Crystal	Symmetry	System	Theory	Remark	Result	measured
Fe1 Ru1 Sc1 Zr1	F-43m, #216	-2.25% biaxial strain in the (001) plane, other dimensions held	HSE06	-	mean density of states in a window of roughly ±0.2 eV centred on EF 0.358 states/eV per atom; mean carrier speed at the Fermi energy 7.596 10⁵ m/s; strain energy per atom 21.36 meV/atom; half-trace of the in-plane stress tensor (compression negative) -10.08 GPa	-
Mn3 Nb2 Si1	R-3m, #166	-	PBEsol+SOC	-	mean density of states in a window of roughly ±0.2 eV centred on EF 0.979 states/eV per atom; largest atomic spin magnetic moment 1.139 Bohr magnetons; largest orbital moment magnitude on any atom 0.002 Bohr magnetons	-
C4 Nb1 Si1 Zr2	P3m1, #156	-	r2SCAN+D3(BJ)	-	mean density of states in a window of roughly ±0.2 eV centred on EF 0.373 states/eV per atom	-
Pd2 Ta3 Zn1	P4mm, #99	-	HSE06	-	mean density of states in a window of roughly ±0.2 eV centred on EF 0.648 states/eV per atom	-
K1 P2 Pd2	I4/mmm, #139	-	BEEF-vdW	-	mean density of states in a window of roughly ±0.2 eV centred on EF 0.487 states/eV per atom; isotropic shear modulus μ (Hill approximation) 19.12 GPa; E_Hill 48.40 GPa; C11 94.13 GPa; C12 13.12 GPa; C13 18.85 GPa	-
CsCl-type ruthenium aluminide	-	-1.5% biaxial strain in the (110) plane	LDA	-	mean density of states in a window of roughly ±0.2 eV centred on EF 0.733 states/eV per atom; mean carrier speed at the Fermi energy 5.913 10⁵ m/s; strain energy per atom 8.643 meV/atom; half-trace of the in-plane stress tensor (compression negative) -7.159 GPa	-
N2 Nb1 V1	Imm2, #44	+2.4% uniaxial strain along [001], other dimensions held	HSE12s	-	mean density of states in a window of roughly ±0.2 eV centred on EF 0.041 states/eV per atom	-
Cd1 Cu2 Mg1	I4/mmm, #139	on the lattice of MgAgCu2	PBEsol	-	mean density of states in a window of roughly ±0.2 eV centred on EF 0.294 states/eV per atom; mean carrier speed at the Fermi energy 10.59 10⁵ m/s; direction-averaged ωp 8.189 eV; free-carrier plasma energy in the ab plane 8.180 eV; ωp ∥ c 8.207 eV; mean ρ0 × λ over crystal directions 8.414 10⁻¹⁶ Ω m²	-
C3 Ge5	R3m, #160	-	GFN1-xTB (tight binding)	-	mean density of states in a window of roughly ±0.2 eV centred on EF 0.232 states/eV per atom; isotropic shear modulus μ (Hill approximation) 19.12 GPa; E_Hill 51.62 GPa; C11 173.4 GPa; C12 72.49 GPa; C13 11.70 GPa	-
B2 Ca1 Ni2	C2/c, #15	-	HSE06	-	mean density of states in a window of roughly ±0.2 eV centred on EF 0.145 states/eV per atom	-
CuInSb	Fmmm	-	SG4	-	mean density of states in a window of roughly ±0.2 eV centred on EF 0.371 states/eV per atom	-
Be1 Hg4 S4 Te1	Imm2, #44	-	r2SCAN+SOC	-	mean density of states in a window of roughly ±0.2 eV centred on EF 0.067 states/eV per atom	-
S2 Se2 Ta1 W1	P3m1, #156	+3% biaxial strain in the (0001) plane, other dimensions held	HSEsol	-	mean density of states in a window of roughly ±0.2 eV centred on EF 0.370 states/eV per atom	-
rutile tantalum dioxide	-	-	vdW-DF-cx	-	mean density of states in a window of roughly ±0.2 eV centred on EF 0.411 states/eV per atom	-
ε-Cu3Sn	Pmmn, #59	-0.8% biaxial strain in the (001) plane	r2SCAN+SOC	-	mean density of states in a window of roughly ±0.2 eV centred on EF 0.259 states/eV per atom; strain energy per atom 0.951 meV/atom; half-trace of the in-plane stress tensor (compression negative) -1.214 GPa	-
C1 Cr2 La1 Si2	P4/mmm, #123	+0.5% uniaxial strain along [001]	PBEsol	-	mean density of states in a window of roughly ±0.2 eV centred on EF 0.720 states/eV per atom; strain energy per atom 0.292 meV/atom; tension-positive uniaxial stress 1.285 GPa	-
Mg2 Sr1 Zn2	I4/mmm, #139	-	HISS	-	mean density of states in a window of roughly ±0.2 eV centred on EF 0.485 states/eV per atom	-
Cd4 Ga1 Zn1	P4/mmm, #123	-	PBEsol	-	mean density of states in a window of roughly ±0.2 eV centred on EF 0.321 states/eV per atom; direction-averaged ωp 8.823 eV; free-carrier plasma energy in the ab plane 9.130 eV; ωp ∥ c 8.175 eV; mean ρ0 × λ over crystal directions 8.738 10⁻¹⁶ Ω m²; basal-plane ρλ 8.370 10⁻¹⁶ Ω m²	-
Si2 Ti1 V1	P2/m, #10	-	WC	-	mean density of states in a window of roughly ±0.2 eV centred on EF 0.727 states/eV per atom; mean carrier speed at the Fermi energy 3.372 10⁵ m/s	-
Cu2Sb-type manganese aluminum germanide	P4/nmm, #129	+2% uniaxial strain along [001]	AM05	-	mean density of states in a window of roughly ±0.2 eV centred on EF 0.417 states/eV per atom; spin polarisation near the Fermi level 12.72 %; largest atomic spin magnetic moment 2.216 Bohr magnetons	unstrained MnAlGe (Cu2Sb type, P4/nmm): ordered moment 1.7 μB (for Mn, M(I) site)
SrAl2H2	P-3m1	on the lattice of SrGa2H2	HSEsol	-	mean density of states in a window of roughly ±0.2 eV centred on EF 0.047 states/eV per atom	-
Co1 Mo1	P4/mmm, #123	-2% biaxial strain in the (001) plane	HSE06	-	mean density of states in a window of roughly ±0.2 eV centred on EF 0.383 states/eV per atom; mean carrier speed at the Fermi energy 8.863 10⁵ m/s; strain energy per atom 19.78 meV/atom; half-trace of the in-plane stress tensor (compression negative) -13.06 GPa	-
Pt1 Ru1 Zn1 Zr1	F-43m, #216	-	PBEsol	-	mean density of states in a window of roughly ±0.2 eV centred on EF 0.150 states/eV per atom; mean carrier speed at the Fermi energy 4.972 10⁵ m/s; isotropic shear modulus μ (Hill approximation) 69.13 GPa; E_Hill 186.1 GPa; C11 259.9 GPa; C12 173.0 GPa	-
Ag4 Al3	Immm, #71	-	HSE06	-	mean density of states in a window of roughly ±0.2 eV centred on EF 0.233 states/eV per atom	-
Cd2 Ti1	P4/nmm, #129	-	LDA (VWN)	doubtful	mean density of states in a window of roughly ±0.2 eV centred on EF 0.648 states/eV per atom	-
Hf1 P2 Y1	R-3m, #166	-	r2SCAN+SOC	-	mean density of states in a window of roughly ±0.2 eV centred on EF 0.340 states/eV per atom; mean carrier speed at the Fermi energy 7.088 10⁵ m/s	-
Nb1 S2 Se2 Sn1	P-3m1, #164	+2.4% biaxial strain in the (0001) plane, other dimensions held	SG4	-	mean density of states in a window of roughly ±0.2 eV centred on EF 0.418 states/eV per atom	-
Mn2CrSn	F-43m	-	r²SCAN	-	mean density of states in a window of roughly ±0.2 eV centred on EF 1.068 states/eV per atom; mean carrier speed at the Fermi energy 3.182 10⁵ m/s; spin polarisation near the Fermi level -49.83 %; largest atomic spin magnetic moment 4.121 Bohr magnetons	-
TiCuIn	P63mc	on the lattice of HfCuIn	LDA	-	mean density of states in a window of roughly ±0.2 eV centred on EF 0.452 states/eV per atom	-
CsCl-type RhIn	-	-3% biaxial strain in the (001) plane	PBEsol	-	mean density of states in a window of roughly ±0.2 eV centred on EF 0.321 states/eV per atom; mean carrier speed at the Fermi energy 7.016 10⁵ m/s; half-trace of the in-plane stress tensor (compression negative) -0.890 GPa	-
Mo1 Pt2	I4/mmm, #139	on the lattice of TaPt2	SCAN	doubtful: the average over energy may be far from the value at the Fermi level itself, and can even change the other way	mean density of states in a window of roughly ±0.2 eV centred on EF 0.641 states/eV per atom	-
C1 Se2 W2	R-3m, #166	-	r2SCAN+D3(BJ)	-	mean density of states in a window of roughly ±0.2 eV centred on EF 0.333 states/eV per atom	-